Calculated properties

Ge, Bi_{Ge}-S_{Ge} associate, at the measured lattice, charge 0, spin 1/2, about Cs symmetry, nucleus: Bi with 3 Ge at 2.69 to 2.72 Å, part of the defect, 3.58 Å from the atom with the most spin; PBEsol on HSE06 geometries (remark: this charge is never the stable one; sensitive to the k-mesh; the isotropic part lacks core polarization); isotropic ²⁰⁹Bi hyperfine coupling a: 200 MHz; axial ²⁰⁹Bi hyperfine coupling b (A∥ = a + 2b): -2.58 MHz
amorphous phase of Si2N2O, reaction Si-N + CH3OH → Si-OCH3 + H-N of one molecule with one Si-N bond, attack at Si bearing 1 O and 3 N, on one 1.74 Å bond picked for its low-lying product, the leaving N shared by 3 Si at 115° and 121° to the bond; transition-state theory on r2SCAN+rVV10 (remark: not checked against measurements; a learned potential made the glass; other bonds change too; may be several orders of magnitude too high; includes the molecule's move from another atom, where it may react more easily; the attacked bond doesn't fully break; no tunnelling or back reaction); log10 of the rate constant in s⁻¹ (once the molecule is beside the bond, 25 °C): -13.3
reaction of SiF3–NHSi(CH3)3 (model compound for SiCN) with HF and the H3O⁺ ion that cleaves the Si–N linkage in water, associative route in 1 M pre-associated etchant with 3 extra explicit solvent waters; r2SCAN-D4/SMD//B3LYP-D4 (remark: this method missed its lab check); Gibbs energy of the reactant complex relative to the separated reactants (25 °C): 30.3 kJ/mol; Gibbs energy of the intermediate relative to the separated reactants (adduct, 25 °C): -33.3 kJ/mol; Gibbs energy of the second transition state relative to the separated reactants (Si-N breaks, 25 °C): 24.1 kJ/mol; Gibbs energy of the product complex relative to the separated reactants (25 °C): -80.6 kJ/mol
a-In-Ga-O (cation ratio In:Ga = 1:1), 13 non-hydroxyl O atoms (those within 4 Å of the defect) at interstitial H (charge +1; as a hydroxyl; nearest metals In at 2.4 Å, Ga at 2.4 Å, Ga at 2.5 Å, In at 2.6 Å and In at 3.8 Å); r2SCAN (remark: not checked against measurements; a learned potential made the glass; without the cell's charged background, about 0.2 eV higher per unit of positive charge); mean initial-state O 1s binding-energy shift (relative to the same atoms without the defect): 0.17 eV
dissociation of adsorbed SiH3CH3 into adsorbed SiH2CH3 and H on I-covered, Si-terminated tetragonal MoSi2(112) (5.6 I nm⁻²), cell cross-section 1.24 nm^2; RPBE//rev-vdW-DF2 (remark: the surface itself rearranges; the barrier may be far too high, as the path may not begin at the reactant's lowest pose; the layer rearranges into a higher form than its reference, and a lower one may exist; the search may have missed a lower arrangement of the layer; the reactant is unbound in this method, so this means little); activation barrier from the adsorbed reactant: 1.83 eV
aqueous F⁻ attack on cluster-modeled low-k organosilicate (Si(OH)3-CH3) with Si-C bond rupture, associative attack at 1 molar etchant, with 4 more water molecules included explicitly; DLPNO-CCSD(T)/CBS//B3LYP-D4 plus ωB97M-V/SMD solvation (remark: this method missed its lab check); Gibbs energy of the reactant complex relative to the separated reactants (25 °C): 17.5 kJ/mol; Gibbs energy of the first transition state relative to the separated reactants (Si-F forms, 25 °C): 56.7 kJ/mol; Gibbs energy of the intermediate relative to the separated reactants (adduct, 25 °C): 39.8 kJ/mol; Gibbs energy of the second transition state relative to the separated reactants (Si-C breaks and H transfer, 25 °C): 161.9 kJ/mol; Gibbs energy of the product complex relative to the separated reactants (25 °C): -71.3 kJ/mol
atomic hydrogen adsorbed on the Mo(321) surface with 1.8 preadsorbed acetylacetonate ligands per nm², 1.67 nm² cell, acac: acetylacetonate; RPBE//rev-vdW-DF2 (remark: the same calculation in rev-vdW-DF2 missed its lab check on clean surfaces; the layer has a lower arrangement that the search missed); formation energy (against H2(g)): -0.34 eV
fully NH-covered TiN(111), with NH on the N sites that continue the bulk lattice, C atom (in C6H18N3Zr; bonded to 3 H and N; one of 6 alike) of the adsorbed product of the step N-H* + Zr(NMe2)4 → N-Zr(NMe2)3* + HNMe2, areal coverage of 1.08 per square nanometer; RPBE ΔSCF on r2SCAN+rVV10 geometries (remark: not checked against measurements; an idealized termination; the product may have lower forms; the hole is probably overscreened in this small cell); core-level C 1s binding-energy shift (relative to C bonded to 3 H and N in gaseous Zr(NMe2)4, a mean over 8 such atoms, after adding the adsorbate-free surface's work function): -2.37 eV
the gas-phase ligand exchange ScBr3 + GeH4 → ScHBr2 + GeH3Br; ωB97M-V//ωB97X-D3(BJ) (remark: not checked against measurements); reaction enthalpy at 298 K: 141.4 kJ/mol; Gibbs energy of reaction at 100 °C and 1 bar: 129.7 kJ/mol; Gibbs energy of reaction at 200 °C and 1 bar: 125.7 kJ/mol; Gibbs energy of reaction at 300 °C and 1 bar: 121.6 kJ/mol; Gibbs energy of reaction at 400 °C and 1 bar: 117.2 kJ/mol
amorphous In-Zn oxide (In:Zn = 2:1), In atom (bonded to 5 O; 3.99 Å from the defect) at an O vacancy (charge +2; the missing O was bonded to 3 In and 1 Zn; nearest metals In at 2.3 Å, In at 2.5 Å, In at 2.6 Å, In at 2.8 Å and Zn at 2.9 Å); r2SCAN (remark: such values missed their lab check, which had only other elements; a learned potential made the glass; includes a lasting rearrangement of the glass); quadrupole coupling C_Q of ¹¹⁵In: 220 MHz; field-gradient asymmetry η: 0.54
Langmuir–Hinshelwood reaction of Ir(acac)* with H* to Ir* + Hacac* on the Ir(100) facet, Hacac: acetylacetone (enol), acac: acetylacetonate; r2SCAN+rVV10//rev-vdW-DF2 (remark: the same calculation in rev-vdW-DF2 missed its lab check; the saddle is only one stage's, and another may be higher; DFT didn't follow the whole path); activation barrier from the separately adsorbed reactants: 1.70 eV
the reaction Al(acac)(CH3)* → Al(acac)* + CH3* on Rh(100), acac: acetylacetonate; r2SCAN+rVV10//rev-vdW-DF2 (remark: this method puts whole depositions too far uphill); reaction energy (each species adsorbed separately): 0.19 eV
clean (110)-oriented InP surface, neutral Al atom on In's site, periodic surface cell, 1.47 nm²; HSE06-D3(BJ)//r2SCAN+rVV10 (remark: r2SCAN+rVV10 missed its lab check); segregation energy from the sixth atomic layer to the top atomic layer (negative if favourable): 0.28 eV; segregation energy from the sixth atomic layer to the second atomic layer (negative if favourable): -0.06 eV; segregation energy from the sixth atomic layer to the third atomic layer (negative if favourable): -0.01 eV; segregation energy from the sixth atomic layer to the fourth atomic layer (negative if favourable): -0.01 eV
Zr_Si defect 0.4 Å beneath the Sc-terminated (010) surface of ScSi, setting with b > a > c; RPBE on rescaled rev-vdW-DF2 geometries (remark: the same calculation in rev-vdW-DF2 missed its lab check on pure metals; not fully relaxed); substitution energy (Zr taken from solid Zr, Si returned to solid Si): 2.90 eV
Si, Ni_{Si}, charge state -1, 1 unpaired electron, free-carrier scattering neglected; HSE06 (partly with r2SCAN force constants) + T-matrix and Boltzmann transport (remark: the same calculation in r2SCAN missed its lab check on dopants that give free carriers; leaves out scattering by the defect's spin or reorientation; rough, as its electronic state depends on the k-points); threshold defect concentration (lowering the lattice thermal conductivity at 300 K by 10%): 6.1e+17 cm⁻³; threshold defect concentration (lowering the lattice thermal conductivity at 300 K by 50%): 1.4e+19 cm⁻³
Al on a Ru site at the Σ9 (221)[1-10] symmetric tilt grain boundary of CsCl-structured RuAl, substituting on the most open Ru site, one antisite atom per 0.80 nm²; r2SCAN (remark: not checked against measurements); segregation energy from a substitutional site in bulk RuAl (negative if bound): 0.46 eV
an As dangling bond (backed by two Ga and one As) with added OH near the interface of Al2O3 on As-terminated GaAs(001), 1.2 Å into the GaAs from interface 2, the lower As-terminated (001) face of GaAs against Al2O3; r2SCAN (remark: one site in one model; the site was built around H, so may be tight; a lower structure may be missing; the passivant doesn't stay bonded at the defect; the defect moves or rebonds away from this site; its depth differs with its charge; not checked against measurements); passivation reaction energy (negative if exothermic) exchanging atoms with O2 molecules and H2 molecules (Fermi level at mid-gap of GaAs): -3.63 eV; passivation reaction energy (negative if exothermic) from H2O, releasing 1/2 H2 (Fermi level at mid-gap of GaAs): -1.14 eV
amorphous GeS2, one CH4 molecule, at one cell's lowest site, centred 3.81 Å from the nearest atom of the undisturbed glass, closest contact H to S 3.12 Å, at rest; r2SCAN+rVV10 (remark: a learned potential made the glass); Bader charge of the molecule: -0.01 e; longest bond length in the molecule: 1.093 Å; largest displacement of an atom of the glass: 0.05 Å; strain energy of the glass: 0.00 eV
amorphous oxide with a metal composition of In:Ga:Zn = 2:3:1, O atom (of a hydroxyl; neighbours Zn at 2.08 Å (which has 5 O), In at 2.23 Å (6 O), In at 2.28 Å (7 O); H at 0.973 Å; 0.97 Å from the defect) at interstitial H (charge +1; as a hydroxyl; nearest metals Zn at 2.5 Å, In at 2.7 Å, Zn at 2.7 Å, In at 2.8 Å and Ga at 3.1 Å); r2SCAN (remark: not checked against measurements; a learned potential made the glass; includes a lasting rearrangement of the glass; without the cell's charged background, about 0.2 eV higher per unit of positive charge; with the core hole its sign may differ); initial-state O 1s binding-energy shift (relative to its element's mean in the defect-free film): 0.54 eV; initial-state O 1s binding-energy shift (relative to the same atom without the defect): 0.95 eV
gas-phase ion-pair formation e⁻ + Co(acac)(C2H4) → Co(C2H4)⁺ + acac⁻ + e⁻, acac: acetylacetonato; r2SCAN-D4//ωB97X-D3(BJ) (remark: not checked against measurements); thermochemical threshold energy at 0 K: 8.47 eV
Al(C2H5)I(ads) → Al(C2H5)(ads) + I(ads) on Al/Cu-terminated η2-CuAl(001) in the b < c < a axis setting; optB88-vdW//rev-vdW-DF2 (remark: the same calculation in rev-vdW-DF2 missed its lab check; the saddle has no imaginary mode on a rigid slab); activation barrier from the adsorbed reactant: 0.24 eV
initially bare monoclinic ZrO2(-111), then modified (O replaced by 2 Cl: 3.0 per nm²), recoil ejection of Zr from the surface, kick along the outward normal to the Zr atom, which has 4 Zr-O and 2 Zr-Cl bonds to the surface and lies 2.35 Å below the highest atom, 1.33 nm² cell at 0 K; HSE06 on r2SCAN geometries (remark: not checked against measurements; the free atom's calculated spin isn't the real one's); frozen-atom removal energy (to take neutral Zr far away with every atom frozen): 22.88 eV
monoclinic HfO2, Lu_{Hf}-Y_{Hf} associate, charge 0, atom: Lu with 7 O at 2.13 to 2.32 Å, part of the defect; HSE06 ΔSCF on r2SCAN geometries (remark: such values missed their lab check, which had only other elements); core-level Lu 4d binding-energy shift (relative to Lu on Hf's site at charge -1): 0.59 eV
W2C in P-31m, interstitial Li; PBEsol on r2SCAN geometries (remark: not checked against measurements); solution energy (against bulk Li): 2.72 eV
Ag(111)-supported Nb4 cluster, no chemical reaction with the support; PBEsol (remark: the same calculation in r2SCAN+rVV10 missed its lab check); energy of the heaped or upright form less the flat-lying form: 0.97 eV
wurtzite AlN in P63mc, Fe on Al's site, charge -1, spin 2, about Cs symmetry, nucleus: Al with 4 N at 1.84 to 1.91 Å, 3.13 Å from the atom with the most spin, mean of 2 alike; r2SCAN on HSE06 geometries; quadrupole coupling eQVzz/h of ²⁷Al: -4.49 MHz; net spin on the atom (in its Voronoi cell): 0.008 electrons
A-type La2O3, C_{O}, total magnetic moment 0 μB for q = +4 and 1 μB for q = +3, metastable configuration at q = +4; DD-r2SCAN (remark: one charge is never the lowest (negative U); the host also self-traps holes; such values missed their lab check); vertical emission energy if radiative (hole capture at charge +3): 1.69 eV; vertical photoionization energy (hole release from charge +4): 4.40 eV
interstitial H near the interface of Si3N4 on GaN(1-100), 2.2 Å into the GaN from interface 2, bonded to 1 N at charge +1, bonded to 3 Ga at charge -1; HSE06 (remark: one site in one model; shallow levels aren't counted; its rebonding leaves an atom further out short of a bond); stable charge with the Fermi level at the VBM of GaN: 1 e; stable charge with the Fermi level at the CBM of GaN: -1 e
GaAs, Ir_{Ga}, neutral charge state; PBEsol (remark: rough, as its electronic state depends on the k-points; the force constants are rough; sensitive to a small gap between the defect's levels); on-site force constant of Ir (softest direction): 15.1 eV/Å²; on-site force constant of Ir (intermediate direction): 16.6 eV/Å²; on-site force constant of Ir (stiffest direction): 17.7 eV/Å²
SiCN etching by aqueous OH⁻ plus N(CH3)4⁺ (cluster Si(CH2SiH3)(OH)2-NHSiH3, Si-N bond broken), extra explicit H2O: 3, etchant: 1 mol/L, preassociated, mechanism: associative, path: alternative to lowest found; ωB97M-V/C-PCM//B3LYP-D4 (remark: this method missed its lab check; ωB97M-V's Si-N barriers are far below those from measured etch rates); Gibbs energy barrier at 25 °C (largest rise from the reactants or any minimum reached first): 74.1 kJ/mol
sulfur segregated at the Ru(0001)∥O-terminated α-quartz SiO2(0001) coincidence interface, most favourable interstitial site, a single solute atom per 0.82 nm², 13:4 in-plane cell ratio, misoriented by 13.9°, SiO2 strained -0.9%/-0.9%; r2SCAN (remark: not checked against measurements; an idealized interface, with no sites tried inside the SiO2); segregation energy from a substitutional site in bulk Ru (negative if bound): -2.20 eV
C-type Y2O3, Zr_{Y}, yttrium site having 6 oxygen neighbours, mean distance 2.28 Å, excess of spin-up over spin-down worth 0 μB at charge +1 and 1 μB at charge 0, charge +1 relaxed to a metastable form; r2SCAN; mass-weighted displacement ΔQ between the charge states (+1/0): 2.43 amu^½ Å; largest displacement of an atom between the charge states (+1/0): 0.17 Å